Calculated properties

optB88-vdW run on Mn3WB8 (Fmmm) (remark: doubtful: it includes the strain energy of another functional's geometry) finished: E_mix (ref. MnB2 and WB2, both P6/mmm) = 17.60 meV/atom